DFT results

formula  space group  case  method  remark  enthalpy relative to the rocksalt structure [meV/atom]
InSb  P6_3/mmc, #194  pressurized to 1 GPa  LDA  doubtful: it includes the strain energy of another functional's geometry  34.08